Simulation summary

According to DFT (PBEsol), the (110) face of IrNiO₄ (No. 109) (4.4 Å slab) has an average nearest-neighbor distance of 1.873 Å, an extent of the slab's atomic coordinates along the surface normal of 4.030 Å and a minimum interatomic distance of 1.867 Å. At the DFT (r2SCAN) level, the (100) face of Ba₃AuAg₃ (No. 12) (11.2 Å slab) shows an average nearest-neighbor distance of 3.058 Å, an extent of the slab's atomic coordinates along the surface normal of 9.839 Å and a minimum interatomic distance of 2.743 Å. According to DFT (r2SCAN), the (100) surface of Ti2PdZn (I4/mmm) (5.8 Å film) has an average nearest-neighbor distance of 2.699 Å, an extent of the slab's atomic coordinates along the surface normal of 3.839 Å and a minimum interatomic distance of 2.668 Å. According to r²SCAN+rVV10, an ultrathin sheet of GeI₂ (No. 166) (thickness of 3 layers) has an average nearest-neighbor distance of 3.001 Å, a vertical distance between the top and bottom atoms of 17.29 Å and an average spacing between adjacent layers of 6.899 Å. At the DFT (r2SCAN) level, the (100) surface of Cr2MnZnF8 (C2/m) (3.4 Å film) (remark: not the ground state) shows an average nearest-neighbor distance of 2.018 Å, an extent of the slab's atomic coordinates along the surface normal of 2.367 Å and a minimum interatomic distance of 1.956 Å. According to hybrid DFT (HSE06), the (001) face of CsAlSe₂ (No. 15) (11.1 Å slab) has an average nearest-neighbor distance of 2.676 Å, an extent of the slab's atomic coordinates along the surface normal of 10.12 Å and a minimum interatomic distance of 2.213 Å. At the DFT (PBEsol) level, the (001) surface of NbNi2 (Cmcm) (11.0 Å film) shows an average nearest-neighbor distance of 2.495 Å, an extent of the slab's atomic coordinates along the surface normal of 8.885 Å and a minimum interatomic distance of 2.455 Å. According to r²SCAN+D3(BJ), an ultrathin sheet of TaSn₃S₄Se₄ (No. 6) (thickness of 2 layers) has an average nearest-neighbor distance of 2.544 Å, a vertical distance between the top and bottom atoms of 9.275 Å and an average spacing between adjacent layers of 6.076 Å. According to DFT (PBEsol), the (101) face of UCuSb₂ (No. 129) (3.9 Å slab) has an average nearest-neighbor distance of 2.742 Å, an extent of the slab's atomic coordinates along the surface normal of 3.383 Å and a minimum interatomic distance of 2.580 Å. According to DFT (r2SCAN), the (101) surface of Zr5Te4 (I4/m) (14.3 Å film) has an average nearest-neighbor distance of 2.900 Å, an extent of the slab's atomic coordinates along the surface normal of 13.22 Å and a minimum interatomic distance of 2.769 Å. At the DFT (r2SCAN) level, the (100) face of Pb₃SnSe₄ (No. 139) (9.1 Å slab) shows an average nearest-neighbor distance of 2.971 Å, an extent of the slab's atomic coordinates along the surface normal of 6.034 Å and a minimum interatomic distance of 2.897 Å. At the DFT (r2SCAN) level, the (100) face of Y₄N₃ (No. 139) (7.3 Å slab) shows an average nearest-neighbor distance of 2.374 Å, an extent of the slab's atomic coordinates along the surface normal of 5.153 Å and a minimum interatomic distance of 2.335 Å. At the DFT (r2SCAN) level, the (010) face of Ni₇In₃ (No. 12) (5.7 Å slab) shows an average nearest-neighbor distance of 2.499 Å, an extent of the slab's atomic coordinates along the surface normal of 4.329 Å and a minimum interatomic distance of 2.400 Å. At the DFT (PBEsol) level, the (100) face of ErOs₂Si₂ (No. 139) (6.2 Å slab) shows an average nearest-neighbor distance of 2.507 Å, an extent of the slab's atomic coordinates along the surface normal of 4.236 Å and a minimum interatomic distance of 2.319 Å. At the DFT (PBEsol) level, a (100) film of Fe4Pd4Ni5 (about 9 Å thick (on the ordered crystal's own axes), with Pt for the outermost Fe) shows an average nearest-neighbor distance of 2.450 Å, a vertical distance between the top and bottom atoms of 8.748 Å and a nearest-neighbor distance between a substituted site and the rest of the film of 2.467 Å. According to DFT (r2SCAN), the (100) face of Sr₂MnO₃F (No. 129) (7.6 Å slab) (remark: not the ground state) has an average nearest-neighbor distance of 2.137 Å, an extent of the slab's atomic coordinates along the surface normal of 7.666 Å and a minimum interatomic distance of 1.781 Å. At the hybrid DFT (HSE06) level, the (001) face of TlZnCl₃ (No. 12) (9.7 Å slab) shows an average nearest-neighbor distance of 2.433 Å, an extent of the slab's atomic coordinates along the surface normal of 7.542 Å and a minimum interatomic distance of 2.219 Å. According to DFT (r2SCAN), the (100) surface of Ca2Pt2In (C2/c) (4.8 Å film) has an average nearest-neighbor distance of 2.715 Å, an extent of the slab's atomic coordinates along the surface normal of 2.975 Å and a minimum interatomic distance of 2.667 Å. At the hybrid DFT (HSE06) level, the (112̄0) face of Li₄SrBi₂ (No. 166) (11.9 Å slab) shows an average nearest-neighbor distance of 2.851 Å, an extent of the slab's atomic coordinates along the surface normal of 9.661 Å and a minimum interatomic distance of 2.658 Å. At the hybrid DFT (HSE06) level, the (100) surface of In3Al2N2P3 (Imm2) (5.6 Å film) shows an average nearest-neighbor distance of 2.204 Å, an extent of the slab's atomic coordinates along the surface normal of 4.569 Å and a minimum interatomic distance of 1.862 Å. According to DFT (r2SCAN), the (101) face of SrNi₂Si₂ (No. 139) (7.5 Å slab) has an average nearest-neighbor distance of 2.365 Å, an extent of the slab's atomic coordinates along the surface normal of 6.163 Å and a minimum interatomic distance of 2.186 Å. According to DFT (r2SCAN), the (101̄1) face of D019 WIr₃ (12.9 Å slab) has an average nearest-neighbor distance of 2.646 Å, an extent of the slab's atomic coordinates along the surface normal of 12.11 Å and a minimum interatomic distance of 2.584 Å. According to DFT (r2SCAN), the (101) surface of Hf4FePt (P4/mcc) (8.3 Å film) has an average nearest-neighbor distance of 2.563 Å, an extent of the slab's atomic coordinates along the surface normal of 6.876 Å and a minimum interatomic distance of 2.475 Å. At the DFT (r2SCAN) level, the (010) face of CaSn₂Se₃ (No. 12) (12.7 Å slab) shows an average nearest-neighbor distance of 2.845 Å, an extent of the slab's atomic coordinates along the surface normal of 10.43 Å and a minimum interatomic distance of 2.793 Å.